First-principles data

According to HSEsol, hexagonal BaHfTe3 [P6_3mc] has a volume per atom of 34.1 Å³/atom.